Compound	System	Method	Remark	Result
CH3CH(CH3)NCHCH3* → CH3CH(CH3)NCCH3* + H* on Al/Cu-terminated η2-CuAl(001) (axes b < c < a)	-	harmonic transition-state theory on RPBE//rev-vdW-DF2	-	decadic logarithm of the forward rate coefficient in s⁻¹ at 200 °C 10.8; decadic logarithm of the forward rate coefficient in s⁻¹ at 300 °C 11.3; decadic logarithm of the forward rate coefficient in s⁻¹ at 400 °C 11.6; log10 of the reverse rate coefficient in s⁻¹ per surface site at 300 °C, for unit coverages of the reacting species 8.6; reactive sticking coefficient at 300 °C (log10) -4.0
the reaction NiN* → Ni* + N* on Al-terminated NiAl(100)	-	harmonic transition-state theory on RPBE//rev-vdW-DF2	-	decadic logarithm of the forward rate coefficient in s⁻¹ at 200 °C 10.4; decadic logarithm of the forward rate coefficient in s⁻¹ at 300 °C 10.8; decadic logarithm of the forward rate coefficient in s⁻¹ at 400 °C 11.1; log10 of the reverse rate coefficient in s⁻¹ per surface site at 300 °C, for unit coverages of the reacting species 2.7
breakdown of SiFN(CH3)2 already adsorbed on Co/Si-terminated CoSi2(110) into N(CH3)2* and SiF*	-	harmonic transition-state theory on optB88-vdW//rev-vdW-DF2	the same calculation in rev-vdW-DF2 missed its lab check on barriers; the surface itself rearranges	decadic logarithm of the forward rate coefficient in s⁻¹ at 200 °C 7.9; decadic logarithm of the forward rate coefficient in s⁻¹ at 300 °C 9.0; decadic logarithm of the forward rate coefficient in s⁻¹ at 400 °C 9.7
CH2C(O)CHC(CH)O(ads) → CH2CCHC(CH)O(ads) + O(ads) on RuAl(110) with mixed Al/Ru termination	-	harmonic transition-state theory on rev-vdW-DF2	this method missed its lab check on barriers	decadic logarithm of the forward rate coefficient in s⁻¹ at 200 °C 4.6; decadic logarithm of the forward rate coefficient in s⁻¹ at 300 °C 6.1; decadic logarithm of the forward rate coefficient in s⁻¹ at 400 °C 7.1; log10 of the reverse rate coefficient in s⁻¹ per surface site at 300 °C, for unit coverages of the reacting species 2.3
HCOOH* dissociation to HCOO* + H* on CO/Ir(111) with 7.8 CO species/nm²	supercell area of 1.03 nm²	harmonic transition-state theory on rev-vdW-DF2	this method missed its lab check on clean surfaces' barriers; the layer rearranges into a higher form than its reference, and a lower one may exist	decadic logarithm of the forward rate coefficient in s⁻¹ at 200 °C 9.5; decadic logarithm of the forward rate coefficient in s⁻¹ at 300 °C 10.1; decadic logarithm of the forward rate coefficient in s⁻¹ at 400 °C 10.6; log10 of the reverse rate coefficient in s⁻¹ per surface site at 300 °C, for unit coverages of the reacting species 5.8
the reaction Si2Cl6* → 2 SiCl3* on Co/Si-terminated CoSi(100) precovered with 3.4 CO per nm²	1.17 nm² cell	harmonic transition-state theory on r2SCAN+rVV10//rev-vdW-DF2	the same calculation in rev-vdW-DF2 missed its lab check on clean surfaces' barriers; only an estimate, as no saddle converged; the slab's lower magnetic state isn't used; may be too fast, as any rise to the separated fragments isn't counted	decadic logarithm of the forward rate coefficient in s⁻¹ at 200 °C 3.0; decadic logarithm of the forward rate coefficient in s⁻¹ at 300 °C 4.7; decadic logarithm of the forward rate coefficient in s⁻¹ at 400 °C 5.9
reaction IrCl(CO)3* → IrCl(CO)2* + CO* on Si-terminated IrSi(011) (axes b < a < c) precovered with 7.6 Cl per nm²	supercell area of 1.57 nm²	harmonic transition-state theory on rev-vdW-DF2	this method missed its lab check on clean surfaces' barriers; a bond is so stretched that an adsorbate may be little more than its pieces; the layer rearranges into a higher form than its reference, and a lower one may exist; an adsorbed state may be short-lived; it may split as it lands; may be too fast, as any rise to the separated fragments isn't counted	decadic logarithm of the forward rate coefficient in s⁻¹ at 200 °C 7.8; decadic logarithm of the forward rate coefficient in s⁻¹ at 300 °C 8.6; decadic logarithm of the forward rate coefficient in s⁻¹ at 400 °C 9.2
Al(CH3)3Cl(ads) → Al(CH3)3(ads) + Cl(ads) on the Rh(100) surface	-	harmonic transition-state theory on RPBE//rev-vdW-DF2	further bonds break past the saddle	decadic logarithm of the forward rate coefficient in s⁻¹ at 200 °C 8.8; decadic logarithm of the forward rate coefficient in s⁻¹ at 300 °C 9.5; decadic logarithm of the forward rate coefficient in s⁻¹ at 400 °C 10.0; log10 of the reverse rate coefficient in s⁻¹ per surface site at 300 °C, for unit coverages of the reacting species 5.7
Si3H8* → SiH3SiH2SiH2* + H* over Si-terminated tetragonal MoSi2(112) in the presence of 2.4 (CH3)3CN per nm²	supercell area of 1.65 nm²	harmonic transition-state theory on RPBE//rev-vdW-DF2	the reactant is unbound in this method, so this means little	decadic logarithm of the forward rate coefficient in s⁻¹ at 200 °C -3.0; decadic logarithm of the forward rate coefficient in s⁻¹ at 300 °C -0.6; decadic logarithm of the forward rate coefficient in s⁻¹ at 400 °C 1.2
the reaction Al(CH3)3Br* → Al(CH3)3* + Br* on Al-terminated D023-ZrAl3(110)	-	harmonic transition-state theory on optB88-vdW//rev-vdW-DF2	the same calculation in rev-vdW-DF2 missed its lab check on barriers; only an estimate, as no saddle converged	decadic logarithm of the forward rate coefficient in s⁻¹ at 200 °C 11.1; decadic logarithm of the forward rate coefficient in s⁻¹ at 300 °C 11.2; decadic logarithm of the forward rate coefficient in s⁻¹ at 400 °C 11.4; log10 of the reverse rate coefficient in s⁻¹ per surface site at 300 °C, for unit coverages of the reacting species 8.3
Mo(CH2CHCH2)4* dissociation to Mo(CH2CHCH2)3(CH2CHCH)* + H* on CH2CHCH2/Mo(110) with 2.9 CH2CHCH2 species/nm²	supercell area of 1.75 nm²	harmonic transition-state theory on optB88-vdW//rev-vdW-DF2	the same calculation in rev-vdW-DF2 missed its lab check on clean surfaces' barriers; the layer rearranges into a higher form than its reference, and a lower one may exist; the search may have missed a lower arrangement of the layer; a lower path may have been missed; may be too fast, as any rise to the separated fragments isn't counted	decadic logarithm of the forward rate coefficient in s⁻¹ at 200 °C 6.8; decadic logarithm of the forward rate coefficient in s⁻¹ at 300 °C 8.0; decadic logarithm of the forward rate coefficient in s⁻¹ at 400 °C 8.8
COOH* → CO* + OH* on Al-terminated Ni2Al3(10-11)	-	harmonic transition-state theory on rev-vdW-DF2	this method missed its lab check on barriers	decadic logarithm of the forward rate coefficient in s⁻¹ at 200 °C 6.8; decadic logarithm of the forward rate coefficient in s⁻¹ at 300 °C 7.9; decadic logarithm of the forward rate coefficient in s⁻¹ at 400 °C 8.6; log10 of the reverse rate coefficient in s⁻¹ per surface site at 300 °C, for unit coverages of the reacting species -1.2
SiF(CH3)3(ads) → Si(CH3)3(ads) + F(ads) on the Pt(111) surface	-	harmonic transition-state theory on rev-vdW-DF2	this method missed its lab check on barriers	decadic logarithm of the forward rate coefficient in s⁻¹ at 200 °C -2.7; decadic logarithm of the forward rate coefficient in s⁻¹ at 300 °C -0.1; decadic logarithm of the forward rate coefficient in s⁻¹ at 400 °C 1.7; log10 of the reverse rate coefficient in s⁻¹ per surface site at 300 °C, for unit coverages of the reacting species 9.8; reactive sticking coefficient at 300 °C (log10) -11.5
reaction AlI3* → AlI2* + I* on Al-terminated θ-CuAl2(001) precovered with 2.2 Me-amd per nm²	1.83 nm² cell, Me-amd: N,N'-dimethylacetamidinate	harmonic transition-state theory on rev-vdW-DF2	this method missed its lab check on clean surfaces' barriers; the layer rearranges into a higher form than its reference, and a lower one may exist; the layer has a lower arrangement that the search missed; may be too fast, as any rise to the separated fragments isn't counted	decadic logarithm of the forward rate coefficient in s⁻¹ at 200 °C 8.4; decadic logarithm of the forward rate coefficient in s⁻¹ at 300 °C 9.1; decadic logarithm of the forward rate coefficient in s⁻¹ at 400 °C 9.7
reaction Sc(Me-amd)3* → Sc(CH3NC(CH3)NCH2)(Me-amd)2* + H* on Al/Sc-terminated Al3Sc(111) precovered with 2.0 Me-amd per nm²	2.03 nm² cell, Me-amd: N,N'-dimethylacetamidinate	harmonic transition-state theory on RPBE//rev-vdW-DF2	the layer rearranges into a higher form than its reference, and a lower one may exist; may be too fast, as any rise to the separated fragments isn't counted; the reactant is unbound in this method, so this means little	decadic logarithm of the forward rate coefficient in s⁻¹ at 200 °C -23.6; decadic logarithm of the forward rate coefficient in s⁻¹ at 300 °C -17.9; decadic logarithm of the forward rate coefficient in s⁻¹ at 400 °C -14.0
the reaction NiCp2* → Ni(Cp)* + (Cp)* on Ni/Si-terminated NiSi(111) precovered with 7.8 Ni per nm²	1.54 nm² cell	harmonic transition-state theory on rev-vdW-DF2	this method missed its lab check on clean surfaces' barriers; an adsorbate's ring lies on the surface, and has nearly left its metal; may be too fast, as any rise to the separated fragments isn't counted	decadic logarithm of the forward rate coefficient in s⁻¹ at 200 °C 12.5; decadic logarithm of the forward rate coefficient in s⁻¹ at 300 °C 12.6; decadic logarithm of the forward rate coefficient in s⁻¹ at 400 °C 12.6
reaction Ru(CH3)Cp(CO)2* → Ru(CH2)Cp(CO)2* + H* on Ru(0001) precovered with 7.5 CO per nm²	supercell area of 1.59 nm²	harmonic transition-state theory on optB88-vdW//rev-vdW-DF2	the same calculation in rev-vdW-DF2 missed its lab check on clean surfaces' barriers; may be too fast, as any rise to the separated fragments isn't counted	decadic logarithm of the forward rate coefficient in s⁻¹ at 200 °C 8.4; decadic logarithm of the forward rate coefficient in s⁻¹ at 300 °C 9.1; decadic logarithm of the forward rate coefficient in s⁻¹ at 400 °C 9.6; log10 of the reactive sticking coefficient at 300 °C, neglecting site blocking by the layer 0.0
reaction Ti(N(CH3)2)2Cl2* → Ti(N(CH3)2)Cl2* + N(CH3)2* on Si-terminated C54-TiSi2(111) precovered with 13.9 H per nm²	supercell area of 1.36 nm²	harmonic transition-state theory on RPBE//rev-vdW-DF2	the surface itself rearranges; the layer rearranges into a higher form than its reference, and a lower one may exist; may include a further rebuilding of the surface; getting through the layer probably has a higher barrier; may be too fast, as any rise to the separated fragments isn't counted; the reactant is unbound in this method, so this means little	decadic logarithm of the forward rate coefficient in s⁻¹ at 200 °C -7.7; decadic logarithm of the forward rate coefficient in s⁻¹ at 300 °C -4.8; decadic logarithm of the forward rate coefficient in s⁻¹ at 400 °C -2.8
reaction Al(CH3)* → Al* + CH3* on Al-terminated Al3Ti(110) precovered with 10.7 C per nm²	supercell area of 1.4 nm²	harmonic transition-state theory on r2SCAN+rVV10//rev-vdW-DF2	the same calculation in rev-vdW-DF2 missed its lab check on clean surfaces' barriers; the surface itself rearranges; the layer has a lower arrangement that the search missed; the saddle has no imaginary mode on a rigid slab; may include a further rebuilding of the surface	decadic logarithm of the forward rate coefficient in s⁻¹ at 200 °C 5.5; decadic logarithm of the forward rate coefficient in s⁻¹ at 300 °C 6.6; decadic logarithm of the forward rate coefficient in s⁻¹ at 400 °C 7.4
the reaction Al(C2H5)3* → Al(C2H5)2* + C2H5* on Al/Co-terminated CoAl(110) precovered with 4.4 C2H5 per nm²	0.91 nm² cell	harmonic transition-state theory on RPBE//rev-vdW-DF2	an adsorbed state may be short-lived; it may split as it lands; the layer rearranges into a higher form than its reference, and a lower one may exist; getting through the layer probably has a higher barrier; may be too fast, as any rise to the separated fragments isn't counted; the reactant is unbound in this method, so this means little	decadic logarithm of the forward rate coefficient in s⁻¹ at 200 °C -10.1; decadic logarithm of the forward rate coefficient in s⁻¹ at 300 °C -6.6; decadic logarithm of the forward rate coefficient in s⁻¹ at 400 °C -4.1
SiI2CH3* decomposition to CH3* and SiI2* over the Si-terminated (210) facet of HfSi (lattice parameters ordered b < c < a)	-	harmonic transition-state theory on r2SCAN+rVV10//rev-vdW-DF2	the same calculation in rev-vdW-DF2 missed its lab check on barriers; only an estimate, as no saddle converged	decadic logarithm of the forward rate coefficient in s⁻¹ at 200 °C -9.3; decadic logarithm of the forward rate coefficient in s⁻¹ at 300 °C -5.3; decadic logarithm of the forward rate coefficient in s⁻¹ at 400 °C -2.5; log10 of the reverse rate coefficient in s⁻¹ per surface site at 300 °C, for unit coverages of the reacting species 0.9
the reaction ZrBr4* + SiCl3* → ZrBr3* + SiBrCl3* on Si-terminated ZrSi2(021) (axes c < a < b)	-	harmonic transition-state theory on optB88-vdW//rev-vdW-DF2	the same calculation in rev-vdW-DF2 missed its lab check on barriers; close to its periodic image, so may depend on the cell's size; only an estimate, as no saddle converged; further bonds break past the saddle	common logarithm of the rate constant of the forward reaction in s⁻¹ per site, at 200 °C and unit coverages -1.4; common logarithm of the rate constant of the forward reaction in s⁻¹ per site, at 300 °C and unit coverages 1.1; common logarithm of the rate constant of the forward reaction in s⁻¹ per site, at 400 °C and unit coverages 2.8; log10 of the reverse rate coefficient in s⁻¹ per surface site at 300 °C, for unit coverages of the reacting species 9.4
the reaction HI* → H* + I* on Al/Ir-terminated IrAl(110) precovered with 4.9 I per nm²	1.02 nm² cell	harmonic transition-state theory on optB88-vdW//rev-vdW-DF2	the same calculation in rev-vdW-DF2 missed its lab check on clean surfaces' barriers	decadic logarithm of the forward rate coefficient in s⁻¹ at 200 °C 11.6; decadic logarithm of the forward rate coefficient in s⁻¹ at 300 °C 11.9; decadic logarithm of the forward rate coefficient in s⁻¹ at 400 °C 12.0; log10 of the reverse rate coefficient in s⁻¹ per surface site at 300 °C, for unit coverages of the reacting species 3.0
reaction Hf(MeCp)2(NH3)* → Hf(MeCp)2* + NH3* on Hf/N-terminated HfN(100)	-	harmonic transition-state theory on optB88-vdW//rev-vdW-DF2	the same calculation in rev-vdW-DF2 missed its lab check on barriers; no saddle, as the path falls straight to the products	decadic logarithm of the forward rate coefficient in s⁻¹ at 200 °C 11.6; decadic logarithm of the forward rate coefficient in s⁻¹ at 300 °C 11.9; decadic logarithm of the forward rate coefficient in s⁻¹ at 400 °C 12.1; log10 of the reverse rate coefficient in s⁻¹ per surface site at 300 °C, for unit coverages of the reacting species 1.2
CH2OH(ads) → HCHO(ads) + H(ads) on Ti5Si3(0001) with mixed Si/Ti termination	-	harmonic transition-state theory on optB88-vdW//rev-vdW-DF2	the same calculation in rev-vdW-DF2 missed its lab check on barriers; the program warned about an electronic state	decadic logarithm of the forward rate coefficient in s⁻¹ at 200 °C 8.0; decadic logarithm of the forward rate coefficient in s⁻¹ at 300 °C 8.9; decadic logarithm of the forward rate coefficient in s⁻¹ at 400 °C 9.5; log10 of the reverse rate coefficient in s⁻¹ per surface site at 300 °C, for unit coverages of the reacting species -8.6
ε-TaN(10-11) surface reaction Ta(NH2)I4(ad) + H(ad) → Ta(NH2)I3(ad) + HI(ad) (N termination)	-	harmonic transition-state theory on r2SCAN+rVV10//rev-vdW-DF2	the same calculation in rev-vdW-DF2 missed its lab check on barriers; the barrier may be far too high, as the path may not begin at the reactant's lowest pose; no saddle, and the path may rise further	common logarithm of the rate constant of the forward reaction in s⁻¹ per site, at 200 °C and unit coverages -12.4; common logarithm of the rate constant of the forward reaction in s⁻¹ per site, at 300 °C and unit coverages -8.0; common logarithm of the rate constant of the forward reaction in s⁻¹ per site, at 400 °C and unit coverages -4.9; log10 of the reverse rate coefficient in s⁻¹ per surface site at 300 °C, for unit coverages of the reacting species 2.9
reaction Ni(iPr-dad)2* + O* → Ni(CH3CH(CH3)NCHCHNC(CH3)CH3)(iPr-dad)* + OH* on Ni(111)	iPr-dad: 1,4-diisopropyl-1,4-diazabutadiene	harmonic transition-state theory on rev-vdW-DF2	this method missed its lab check on barriers	common logarithm of the rate constant of the forward reaction in s⁻¹ per site, at 200 °C and unit coverages 3.6; common logarithm of the rate constant of the forward reaction in s⁻¹ per site, at 300 °C and unit coverages 5.2; common logarithm of the rate constant of the forward reaction in s⁻¹ per site, at 400 °C and unit coverages 6.3